Q: What does DSH give for Cs2SeCl4Br2 (I4/mmm)?
A: The calculated bandgap is 3.91 eV.

Task: estimate the BEEF-vdW result for PdNiSn4 (R-3m, rhombohedral).
Answer: calculated bandgap 0.00 eV

Q: What does HSE06 give for Sc2InGaN4 (P4mm, tetragonal)?
A: The calculated bandgap is 1.42 eV.

Task: estimate the HSE06 result for CdZn2TeSe2 (Cm, monoclinic).
Answer: calculated bandgap 1.87 eV